Q: What does r2SCAN+D3(BJ) give for LiSbS2 (space group Pnma)?
A: The electron effective mass m* is 0.42 m_0.